Computed values

Q: What does PET-OMat-S (machine-learned potential) give for ordered Cs0.5Rb0.5Au (space group Amm2) (remark: without LO-TO splitting)?
A: The ω_max(Γ) is 72 cm^-1.

Q: What does DFT (PBEsol) give for the (100) surface plane of Mg2HgZnS4 (space group I-42m) (11.3 Å slab)?
A: The EA is 4.03 eV.

Task: estimate the r2SCAN+D3(BJ) result for the (100) surface of CsK2AsO4 (space group I-42m) (12.7 Å film).
Answer: EA 1.73 eV

Q: What does PBEsol0 give for Li12Ta3BiO16 (space group R3m) (remark: doubtful: it includes the strain energy of another functional's geometry)?
A: The ΔE_mix vs. I-43m Li3BiO4 and I-43m Li3TaO4 is 0.814 meV atom⁻¹.

Task: estimate the HSE06 hybrid DFT result for the (100) surface of Sn4PSe3 (space group I4/mmm) (5.8 Å film) (remark: doubtful).
Answer: workfunction 4.58 eV

Q: What does r2SCAN+D3(BJ) give for selenium incorporated on the tellurium sublattice (4-fold site) in PdTe4 (space group Pmna) (substitution level 1/32)?
A: The cell length a is 7.316 Å, the cell length b is 7.007 Å, the unit-cell edge length c is 5.422 Å, the mean dopant–neighbour distance over the 4 closest atoms is 2.727 Å and the ΔV_atom/V_atom is -0.658 %.

Task: estimate the DFT (PBEsol) result for Mn2Co (space group I41/amd) (remark: not the ground state; doubtful).
Answer: second-order elastic constant C13 132.7 GPa, second-order elastic constant C33 314.3 GPa, second-order elastic constant C44 196.7 GPa, max. atomic spin moment ms 1.710 μ_B, Poisson's ratio (Hill) 0.206 and longitudinal wave velocity of the polycrystalline aggregate 6.606 km/s

Task: estimate the HSE06 hybrid DFT result for nickel incorporated on the cobalt sublattice in CoSi4 (space group P3121) (substitution level 1/6).
Answer: substitution energy E_sub 0.22 eV

Task: estimate the optB88-vdW result for Hf substituting for In in InBi (space group P4/nmm) (1 in 16) (remark: doubtful: it includes the strain energy of another functional's geometry).
Answer: substitution energy E_sub 0.63 eV

Q: What does r2SCAN meta-GGA give for PbCuF4 (space group C2/m)?
A: The max. atomic spin moment ms is 0.747 μ_B.

Q: What does DFT (PBEsol) give for Nb4AlSiC2 (space group P-6m2)?
A: The density of states N(E) averaged over approximately EF ± 0.2 eV is 0.331 states/eV per atom, the Voigt–Reuss–Hill shear modulus is 113.2 GPa, the VRH-averaged elastic modulus E is 285.4 GPa, the second-order elastic constant C11 is 311.6 GPa, the second-order elastic constant C12 is 118.8 GPa and the second-order elastic constant C13 is 155.2 GPa.

Task: estimate the DFT (PBEsol) result for mercury incorporated on the indium sublattice (site 1 of 2) in Pd12CuIn3 (space group P4/mmm) (substitution level 1/6).
Answer: substitution energy E_sub 1.22 eV

Q: What does DFT (PBEsol) give for a neutral germanium vacancy (next to 1 C) in Sn2Ge3C (space group Cm) (30-atom host supercell) (remark: doubtful: the average over energy may be far from the value at the Fermi level itself, and can even change the other way)?
A: The density of states N(E) averaged over approximately EF ± 0.4 eV is 0.225 states/eV per atom.

Task: estimate the r2SCAN meta-GGA result for the (100) surface plane of Ag2AlBO4 (space group I-4) (7.2 Å slab).
Answer: average nearest-neighbor distance 1.691 Å, vertical distance between the film's topmost and bottommost nuclei 7.110 Å and minimum distance between any two atoms 1.431 Å

Q: What does HSE12 give for a (001) surface slab of Nb (thickness ~14 Å, Mo replacing the outermost Nb atoms)?
A: The workfunction is 4.42 eV.

Task: estimate the r2SCAN meta-GGA result for the (110) surface plane of ordered Mg1.5Zn0.5In (space group P4/mmm) (4.4 Å slab).
Answer: E_surf 0.69 J m⁻²

Task: estimate the r2SCAN+rVV10 result for the (001) surface plane of wolframite-type MgMoO4 (4.9 Å slab).
Answer: IP 8.03 eV

Task: estimate the HSE06+D3(BJ) result for Bi substituting for Ta (site 1 of 2) in 4Hb-TaSe2 (space group P63/mmc) (1 in 16) (remark: doubtful: the cells may differ in a second way, such as a distortion that only some of them made, so their differences needn't come from the stated change).
Answer: density of states N(E) averaged over approximately EF ± 0.4 eV 0.358 states/eV per atom

Q: What does DFT (PBEsol) give for the (110) surface plane of Rh2Pt3 (space group I4/mmm) (5.8 Å slab)?
A: The theoretical band gap is 0.00 eV.

Task: estimate the r2SCAN+rVV10 result for palladium incorporated on the mercury sublattice in cinnabar-type HgO (substitution level 1/12).
Answer: cell length a 3.564 Å, unit-cell edge length c 8.659 Å, mean dopant–neighbour distance over the 2 closest atoms 2.016 Å and ΔV_atom/V_atom -1.982 %

Q: What does r2SCAN meta-GGA give for the (11-20) surface plane of Hf4GaGeC2 (space group P-6m2) (4.9 Å slab)?
A: The density of states N(E) averaged over approximately EF ± 0.2 eV is 0.721 states/eV per atom.

Q: What does DFT (PBEsol) give for Y substituting for Yb (9-fold site) in Yb5Ag3 (space group Fmmm) (1 in 20) (remark: doubtful)?
A: The density of states N(E) averaged over approximately EF ± 0.4 eV is 6.410 states/eV per atom.

Q: What does HSE06 hybrid DFT give for the (100) surface plane of perovskite YRuO3 (5.8 Å slab)?
A: The EA is 3.53 eV.

Q: What does HISS+SOC give for the (100) surface of Ta2Nb (space group I4/mmm) (8.2 Å film)?
A: The theoretical band gap is 0.00 eV.

Q: What does r2SCAN meta-GGA give for a two-dimensional crystal of ordered Zr0.25Ti0.75Se2?
A: The IP is 5.49 eV.

Q: What does DFT (PBEsol) give for the (010) surface plane of Ta3TiC3Si (space group Cm) (7.6 Å slab)?
A: The average nearest-neighbor distance is 2.120 Å, the vertical distance between the film's topmost and bottommost nuclei is 6.243 Å and the minimum distance between any two atoms is 1.982 Å.

Task: estimate the BEEF-vdW result for gold incorporated on the cobalt sublattice in D019 WCo3 (space group P63/mmc) (substitution level 1/18).
Answer: density of states N(E) averaged over approximately EF ± 0.4 eV 0.889 states/eV per atom, near-EF spin polarization -8.92 %, cell spin magnetic moment 4.417 μ_B and max. atomic spin moment ms 0.389 μ_B

Q: What does r2SCAN+D4 give for MgCd2Hg2S5 (space group Imm2)?
A: The theoretical largest gap near EF is 0.968 eV and the theoretical HOMO-LUMO energy gap ΔEHL is 0.968 eV.

Task: estimate the DFT-LDA result for As substituting for N in pyrite-type GeN2 (space group Pa-3) (12.5% As).
Answer: theoretical largest gap near EF 0.455 eV and theoretical HOMO-LUMO energy gap ΔEHL 0.455 eV

Q: What does r2SCAN meta-GGA give for stannite Cu2CdSiTe4 (space group I-42m)?
A: The cell length a is 6.147 Å and the unit-cell edge length c is 11.86 Å.
Experimentally, Cu2CdSiTe4 (I-42m) has a = 6.101 Å (tetragonal).

Task: estimate the DFT (PBEsol) result for Fe2Co2PtNi (space group P-3m1).
Answer: E_form -0.03 eV per atom

Task: estimate the HSE06 hybrid DFT result for the (101) surface of La5Ag4Al (space group P4/mmm) (11.0 Å film).
Answer: density of states N(E) averaged over approximately EF ± 0.2 eV 0.712 states/eV per atom